Calculated properties

According to r2SCAN with HSE06 band edges, a Va_S center in alpha-yttrium sulfide fluoride (remark: further charges may be stable) has a photoluminescence linewidth at room temperature for recombination of a valence-band hole with the defect in charge state +1 of 0.52 eV.